First-principles data

PBEsol run on (100) monoclinic Al1 N3 Nb2 surface (C2/m), 14.0-Å-thick slab finished: work function = 3.73 eV
PBEsol run on (001) fcc titanium surface, 6.2-Å-thick slab finished: work function = 4.07 eV; vs expt.: Ti (hcp, P63/mmc): work function 4.33 eV